Simulation summary

According to PBE0-D3(BJ)/SMD//B3LYP-D4 with no outer waters, the formation of trigonal-bipyramidal [AlF₄(H₂O)]⁻(aq) from octahedral [AlF₄(H₂O)₂]⁻(aq) (both singlets) (balancing H2O in the liquid state) (remark: not checked against measurements) has a standard Gibbs energy change at 25 °C of -16.7 kJ/mol.

At the PBE0-D3(BJ)/SMD//B3LYP-D4 with no outer waters level, the aqueous conversion of [Zn(C3H2O4)(OH)(H2O)3]⁻ (distorted trigonal bipyramidal, singlet, ligand bound by 1 carboxyl O) to [Zn(C3H2O4)(OH)(H2O)]⁻ (tetrahedral, singlet, ligand bound by 2 carboxyl O) (balanced by liquid water; ligand, in any protonation state: malonate) (remark: not checked against measurements) shows a standard Gibbs energy change at 25 °C of -31.0 kJ/mol.

According to LC-ωPBE-D3(BJ)/SMD//B3LYP-D4 with no outer waters, the aqueous conversion of [Zn(C2H6O2)(H2O)4]²⁺ (octahedral, singlet, ligand bound by 2 alcohol OH, protonated at coordinated alcohol O ×2) to [Zn(C2H6O2)(H2O)5]²⁺ (octahedral, singlet, ligand bound by 1 alcohol OH, protonated at alcohol O and coordinated alcohol O) (balanced by liquid water; ligand, in any protonation state: ethylene glycol) (remark: not checked against measurements) has a standard Gibbs energy change at 25 °C of 18.9 kJ/mol.

According to PBE0-D3(BJ)/SMD//B3LYP-D4 with no outer waters, the aqueous conversion of [TiO(C2O4)(OH)2]²⁻ (distorted square pyramidal, singlet, ligand bound by 2 carboxyl O) to [TiO(C2O4)(OH)2(H2O)]²⁻ (octahedral, singlet, ligand bound by 2 carboxyl O) (balanced by liquid water; ligand, in any protonation state: oxalate) (remark: not checked against measurements) has a standard Gibbs energy change at 25 °C of 25.5 kJ/mol.

At the r²SCAN-D4/SMD//B3LYP-D4 with no outer waters level, the reaction [Mg(NH₃)(OH)(H₂O)₄]⁺ (octahedral, singlet) → [Mg(NH₃)(OH)(H₂O)₃]⁺ (trigonal bipyramidal, singlet) in water (balancing H2O in the liquid state) (remark: not checked against measurements) shows a standard Gibbs energy change at 25 °C of 10.6 kJ/mol.

According to PBE0-D3(BJ)/SMD//B3LYP-D4 with no outer waters, the aqueous conversion of [FeF2(H2O)4]⁺ (octahedral, sextet) to [FeF2(H2O)5]⁺ (pentagonal bipyramidal, sextet) (balanced by liquid water) (remark: not checked against measurements) has a standard Gibbs energy change at 25 °C of 50.5 kJ/mol.

According to LC-ωPBE-D3(BJ)/SMD//B3LYP-D4 with no outer waters, the aqueous conversion of [WO2(C4H4O6)(OH)]⁻ (distorted octahedral, singlet, ligand bound by 1 alcohol O and 2 carboxyl O, protonated at alcohol O and carboxyl O) to [WO(C4H3O6)(OH)2]⁻ (octahedral, singlet, ligand bound by 2 alcohol O and 1 carboxyl O, protonated at carboxyl O) (balanced by liquid water; ligand, in any protonation state: L-tartrate) (remark: not checked against measurements) has a standard Gibbs energy change at 25 °C of 2.2 kJ/mol.

According to ωB97M-V/SMD//B3LYP-D4 with no outer waters, the aqueous conversion of [MoF2(OH)3(H2O)]⁻ (distorted octahedral, triplet) to [MoF2(OH)3]⁻ (trigonal bipyramidal, triplet) (balancing H2O in the liquid state) (remark: not checked against measurements) has a standard Gibbs energy change at 25 °C of -9.7 kJ/mol.

According to PBE0-D3(BJ)/SMD//B3LYP-D4 with no outer waters, the aqueous conversion of [Hg(C3H3O4)(OH)(H2O)2] (distorted seesaw, singlet, ligand bound by 1 carboxyl O, protonated at carboxyl O) to [Hg(C3H3O4)(OH)(H2O)] (T-shaped, singlet, ligand bound by 1 carboxyl O, protonated at carboxyl O) (balanced by liquid water; ligand, in any protonation state: malonate) (remark: not checked against measurements) has a standard Gibbs energy change at 25 °C of -9.6 kJ/mol.

At the ωB97M-V/SMD//B3LYP-D4 with no outer waters level, the aqueous conversion of [Sb(NO3)(OH)2(H2O)2] (distorted square pyramidal, singlet, ligand bound by 1 O) to [Sb(NO3)(OH)2(H2O)] (seesaw, singlet, ligand bound by 1 O) (balanced by liquid water; ligand, in any protonation state: nitrate) (remark: not checked against measurements) shows a standard Gibbs energy change at 25 °C of -21.4 kJ/mol.

At the r²SCAN-D4/SMD//B3LYP-D4 with no outer waters level, the aqueous conversion of [RuF4(OH)(H2O)]⁻ (octahedral, triplet) to [RuF4(OH)(H2O)]⁻ (octahedral, singlet) (remark: not checked against measurements) shows a standard Gibbs energy change at 25 °C of 87.3 kJ/mol.

According to ωB97M-V/SMD//B3LYP-D4 with no outer waters, the aqueous conversion of [Ti(HCO3)(OH)3(H2O)2] (distorted octahedral, singlet, ligand bound by 1 O, protonated at O) to [TiO(HCO3)(OH)(H2O)2] (square pyramidal, singlet, ligand bound by 1 O, protonated at O) (balanced by liquid water; ligand, in any protonation state: carbonate) (remark: not checked against measurements) has a standard Gibbs energy change at 25 °C of 11.0 kJ/mol.

According to LC-ωPBE-D3(BJ)/SMD//B3LYP-D4 with no outer waters, the aqueous conversion of [Fe(NH3)(OH)(H2O)3]⁺ (trigonal bipyramidal, quintet) to [Fe(NH3)(OH)(H2O)2]⁺ (tetrahedral, quintet) (balancing H2O in the liquid state) (remark: not checked against measurements) has a standard Gibbs energy change at 25 °C of 4.5 kJ/mol.

According to LC-ωPBE-D3(BJ)/SMD//B3LYP-D4 with no outer waters, the aqueous conversion of [Pb(C6H5O7)(H2O)2]⁻ (roughly square pyramidal, singlet, ligand bound by 1 alcohol OH and 2 carboxyl O, protonated at coordinated alcohol O) to [Pb(C6H5O7)(H2O)]⁻ (seesaw, singlet, ligand bound by 1 alcohol OH and 2 carboxyl O, protonated at coordinated alcohol O) (balanced by liquid water; ligand, in any protonation state: citrate) (remark: not checked against measurements) has a standard Gibbs energy change at 25 °C of -6.6 kJ/mol.

According to r²SCAN-D4/SMD//B3LYP-D4 with no outer waters, the aqueous conversion of [WO3(H2SiO4)]²⁻ (distorted trigonal bipyramidal, singlet, ligand bound by 2 O, protonated at O ×2) to [WO3(H3SiO4)(OH)]²⁻ (trigonal bipyramidal, singlet, ligand bound by 1 O, protonated at O ×3) (balanced by liquid water; ligand, in any protonation state: silicate) (remark: not checked against measurements) has a standard Gibbs energy change at 25 °C of 1.2 kJ/mol.

At the ωB97M-V/SMD//B3LYP-D4 with no outer waters level, the aqueous conversion of [In(C3H2O4)2(H2O)2]⁻ (octahedral, singlet, ligand bound by 4 carboxyl O) to [In(C3H2O4)2(H2O)3]⁻ (octahedral, singlet, ligand bound by 3 carboxyl O) (balanced by liquid water; ligand, in any protonation state: malonate) (remark: not checked against measurements; a structure keeps a stray imaginary mode) shows a standard Gibbs energy change at 25 °C of 24.7 kJ/mol.

According to ωB97M-V/SMD//B3LYP-D4 with no outer waters, the aqueous conversion of [Ni(S2O3)(H2O)5] (octahedral, triplet, ligand bound by 1 S) to [Ni(S2O3)(H2O)4] (octahedral, triplet, ligand bound by 1 S and 1 sulfuryl O) (balanced by liquid water; ligand, in any protonation state: thiosulfate) (remark: not checked against measurements) has a standard Gibbs energy change at 25 °C of -2.0 kJ/mol.

According to ωB97M-V/SMD//B3LYP-D4 with no outer waters, the aqueous conversion of [SiO2F2]²⁻ (tetrahedral, singlet) to [SiOF2(OH)2]²⁻ (trigonal bipyramidal, singlet) (balanced by liquid water) (remark: not checked against measurements) has a standard Gibbs energy change at 25 °C of 12.0 kJ/mol.

According to PBE0-D3(BJ)/SMD//B3LYP-D4 with no outer waters, the aqueous conversion of [MoO2(C3H3O4)(OH)(H2O)] (distorted octahedral, singlet, ligand bound by 2 carboxyl O, protonated at carboxyl O) to [MoO2(C3H3O4)(OH)(H2O)2] (octahedral, singlet, ligand bound by 1 carboxyl O, protonated at carboxyl O) (balanced by liquid water; ligand, in any protonation state: malonate) (remark: not checked against measurements) has a standard Gibbs energy change at 25 °C of -3.4 kJ/mol.

At the PBE0-D3(BJ)/SMD//B3LYP-D4 with no outer waters level, the aqueous conversion of [Fe(H2O)6]²⁺ (octahedral, quintet) to [Fe(H2O)5]²⁺ (trigonal bipyramidal, quintet) (balancing H2O in the liquid state) (remark: not checked against measurements) shows a standard Gibbs energy change at 25 °C of 16.0 kJ/mol.

According to LC-ωPBE-D3(BJ)/SMD//B3LYP-D4 with no outer waters, the aqueous conversion of [Zr(CH3O3S)(OH)3(H2O)2] (distorted octahedral, singlet, ligand bound by 1 sulfuryl O) to [Zr(CH3O3S)(OH)3(H2O)] (trigonal bipyramidal, singlet, ligand bound by 1 sulfuryl O) (balanced by liquid water; ligand, in any protonation state: methanesulfonate) (remark: not checked against measurements) has a standard Gibbs energy change at 25 °C of 18.4 kJ/mol.

At the ωB97M-V/SMD//B3LYP-D4 with 12 explicit outer waters and a learned potential's vibrations level, the aqueous conversion of [Ti(SO4)2(H2O)4] (pentagonal bipyramidal, singlet, ligand bound by 3 sulfuryl O) to [Ti(HSO4)2(OH)2(H2O)2] (octahedral, singlet, ligand bound by 2 sulfuryl O, protonated at sulfuryl O ×2) (balanced by liquid water; ligand, in any protonation state: sulfate) (remark: not checked against measurements; unsure by about 10 kJ/mol) shows a standard Gibbs energy change at 25 °C of 37.0 kJ/mol.

According to LC-ωPBE-D3(BJ)/SMD//B3LYP-D4 with no outer waters, the aqueous conversion of [B(HPO4)(OH)2]⁻ (trigonal planar, singlet, ligand bound by 1 phosphoryl O, protonated at phosphoryl O) to [B(H2PO4)(OH)3]⁻ (tetrahedral, singlet, ligand bound by 1 phosphoryl O, protonated at phosphoryl O ×2) (balanced by liquid water; ligand, in any protonation state: phosphate) (remark: not checked against measurements) has a standard Gibbs energy change at 25 °C of 18.5 kJ/mol.

At the ωB97M-V/SMD//B3LYP-D4 with 12 explicit outer waters and a learned potential's vibrations level, the aqueous conversion of [FeF2(OH)(H2O)3]⁻ (octahedral, quintet) to [FeF2(OH)(H2O)2]⁻ (trigonal bipyramidal, quintet) (balancing H2O in the liquid state) (remark: not checked against measurements; unsure by about 10 kJ/mol) shows a standard Gibbs energy change at 25 °C of 15.0 kJ/mol.